Simulation summary

Calculations on a Pb substitutional on Si in high-pressure clinoenstatite (MgSiO3) (25% Pb-doped) with HSE06 yield a calculated widest band gap in the vicinity of the Fermi level of 3.713 eV and a calculated HOMO-LUMO gap of 3.713 eV. As measured, undoped MgSiO3 (enstatite, Pbca) has a band gap of 8.8 eV (300 K, normal-incidence specular reflectance).
Calculations on a neutral Zn vacancy (site 4 of 5) in CdZn5S5Se (space group Cm) (36-atom cell) with rMS-RPBEl yield a calculated widest band gap in the vicinity of the Fermi level of 1.984 eV and a calculated HOMO-LUMO gap of 0.000 eV.
With r²SCAN, we obtain for a Ta substitutional on Al (site 3 of 3) in Al4CO4 (space group Cmc21) (site fraction 1/16) a calculated widest band gap in the vicinity of the Fermi level of 2.931 eV and a calculated HOMO-LUMO gap of 0.957 eV.
Calculations on a neutral Te vacancy (site 2 of 4) in MgCd4SeTe4 (space group Cm) (30-atom cell) with HSE06 yield a calculated widest band gap in the vicinity of the Fermi level of 2.005 eV and a calculated HOMO-LUMO gap of 2.005 eV.
With HSE06, we obtain for Nb2Tl5S4Cl9 (space group Immm) a calculated widest band gap in the vicinity of the Fermi level of 2.693 eV and a calculated HOMO-LUMO gap of 2.693 eV.
With LDA, we obtain for MgNb2S4 (space group Pnnm) a calculated widest band gap in the vicinity of the Fermi level of 0.429 eV and a calculated HOMO-LUMO gap of 0.429 eV.
Calculations on a Se substitutional on S in SO3 (space group P21/c) (site fraction 1/8) with HSE06+D3(BJ) yield a calculated widest band gap in the vicinity of the Fermi level of 5.540 eV and a calculated HOMO-LUMO gap of 5.540 eV.
With RS-DDH, we obtain for an I substitutional on Cl (site 2 of 3) in TiN3Cl3 (space group P-1) (site fraction 1/12) a calculated widest band gap in the vicinity of the Fermi level of 3.725 eV and a calculated HOMO-LUMO gap of 3.725 eV.
Calculations on neutral Zn on the Mg site (site 2 of 2) in Mg2Zn4S5Se (space group Cm) (36-atom simulation cell) with HSE06 yield a calculated widest band gap in the vicinity of the Fermi level of 3.179 eV and a calculated HOMO-LUMO gap of 3.179 eV.
Calculations on a B substitutional on Zn in ZnAlPS (space group R3m) (site fraction 1/16) with r²SCAN yield a calculated widest band gap in the vicinity of the Fermi level of 2.322 eV and a calculated HOMO-LUMO gap of 0.000 eV.
With HISS, we obtain for neutral P on the As site (site 1 of 2) in In8PAs6Sb (space group Fmm2) (32-atom simulation cell) a calculated widest band gap in the vicinity of the Fermi level of 0.720 eV and a calculated HOMO-LUMO gap of 0.720 eV.
With WC, we obtain for ZnSiO3 (space group Ibam) a calculated widest band gap in the vicinity of the Fermi level of 3.657 eV and a calculated HOMO-LUMO gap of 3.657 eV.
With HISS, we obtain for Cd2Hg2ZnSe5 (space group I-4m2) a calculated widest band gap in the vicinity of the Fermi level of 1.153 eV and a calculated HOMO-LUMO gap of 1.153 eV.
Calculations on a Ge substitutional on O (2-fold site) in palmierite-type Ba3Nb2O8 (space group R-3m) (site fraction 1/32) with HSE06 yield a calculated widest band gap in the vicinity of the Fermi level of 1.969 eV, a calculated HOMO-LUMO gap of 1.969 eV, a net spin magnetization integrated over the cell of 2 μ_B and a largest local magnetic moment (spin contribution) of 0.632 μ_B.
With HSE06, we obtain for a neutral As vacancy in Ba2HgAsBi (space group Cc) (30-atom cell) a calculated widest band gap in the vicinity of the Fermi level of 0.273 eV and a calculated HOMO-LUMO gap of 0.000 eV.
With HSE06, we obtain for a Zn substitutional on Ga (site 4 of 5) in InGa5As3Sb3 (space group P1) (site fraction 1/20) a calculated widest band gap in the vicinity of the Fermi level of 0.548 eV and a calculated HOMO-LUMO gap of 0.000 eV.
With HSE06, we obtain for I substituting for Se in K2HgGeSe4 (space group I-42m) (1 in 16) a calculated widest band gap in the vicinity of the Fermi level of 1.638 eV and a calculated HOMO-LUMO gap of 0.000 eV.
With HSE06+D3(BJ), we obtain for a neutral Bi vacancy (site 1 of 4) in Bi4Sb2Se3Te6 (space group P3m1) (45-atom simulation cell) (remark: doubtful: the moment doesn't fit the electron count, so bands are partly filled on this k-mesh) a calculated widest band gap in the vicinity of the Fermi level of 0.355 eV, a calculated HOMO-LUMO gap of 0.000 eV, a net spin magnetization integrated over the cell of 2 μ_B and a largest local magnetic moment (spin contribution) of 0.424 μ_B.
Calculations on Br substituting for I in RbH2SeI (space group Pmma) (1 in 8) with WC yield a calculated widest band gap in the vicinity of the Fermi level of 3.560 eV and a calculated HOMO-LUMO gap of 3.560 eV.
Calculations on In3Ga2Al3As8 (space group Cm) with HSE06 yield a calculated widest band gap in the vicinity of the Fermi level of 1.206 eV and a calculated HOMO-LUMO gap of 1.206 eV.
With LDA, we obtain for Cd4Zn4Se7Te (space group Pm) a calculated widest band gap in the vicinity of the Fermi level of 0.485 eV and a calculated HOMO-LUMO gap of 0.485 eV.
With PBEsol, we obtain for a P substitutional on O (2-fold site) in wolframite-type InVO4 (3.12% P-doped) (remark: doubtful: the cells may differ in a second way, such as a distortion that only some of them made, so their differences needn't come from the stated change) a calculated widest band gap in the vicinity of the Fermi level of 0.822 eV and a calculated HOMO-LUMO gap of 0.054 eV.
With HSE06, we obtain for a neutral Pb self-interstitial in PbHgZn2Te4 (space group Pmm2) (32-atom simulation cell) a calculated widest band gap in the vicinity of the Fermi level of 1.119 eV and a calculated HOMO-LUMO gap of 1.119 eV.
Calculations on Ge substituting for B (next to 2 P and 2 Sb) in B4P2AsSb (space group Pmm2) (1 in 16) with HSE06 yield a calculated widest band gap in the vicinity of the Fermi level of 0.619 eV and a calculated HOMO-LUMO gap of 0.000 eV.
With HSE06+D3(BJ), we obtain for Mg3Sn2ZnO6 (space group Pm) a calculated widest band gap in the vicinity of the Fermi level of 2.887 eV and a calculated HOMO-LUMO gap of 2.887 eV.
With HSE06, we obtain for a neutral O interstitial in ordered Sn0.375Si0.625 (space group Pm) (32-atom simulation cell) a calculated widest band gap in the vicinity of the Fermi level of 0.828 eV and a calculated HOMO-LUMO gap of 0.828 eV.
With TASK, we obtain for a neutral Te vacancy in Pb5S2SeTe2 (space group C2/m) (30-atom simulation cell) a calculated widest band gap in the vicinity of the Fermi level of 0.846 eV and a calculated HOMO-LUMO gap of 0.710 eV.
Calculations on a neutral I vacancy (next to 3 K and 3 Rb) in RbK2I3 (space group P-3m1) (24-atom cell) with PBEsol (remark: doubtful: the moment doesn't fit the electron count, so bands are partly filled on this k-mesh) yield a calculated widest band gap in the vicinity of the Fermi level of 3.062 eV and a calculated HOMO-LUMO gap of 0.000 eV.
With vdW-DF-cx, we obtain for ordered Si0.5Ge0.5 (space group C2) a calculated widest band gap in the vicinity of the Fermi level of 0.442 eV and a calculated HOMO-LUMO gap of 0.442 eV. In the lab, Si0.5Ge0.5 (alloy, amorphous) shows an optical gap of 1.45 eV (film, hydrogenated a-Si,Ge:H, about 50 at.% Ge, glow discharge, Tauc plot).
Calculations on Ag2CdO4 (space group C2/c) with GW (G0W0@PBEsol) yield a calculated widest band gap in the vicinity of the Fermi level of 1.766 eV and a calculated HOMO-LUMO gap of 1.766 eV.
Calculations on a Te substitutional on S in GeS2 (space group I-42d) (5% Te-doped) with r²SCAN yield a calculated widest band gap in the vicinity of the Fermi level of 2.233 eV and a calculated HOMO-LUMO gap of 2.233 eV. When undoped GeS2 (phase not stated) is measured, the band gap is 3.4 eV.
Calculations on ordered PbS0.6Se0.4 (space group Fmmm) with HSE06 yield a calculated widest band gap in the vicinity of the Fermi level of 0.804 eV and a calculated HOMO-LUMO gap of 0.804 eV.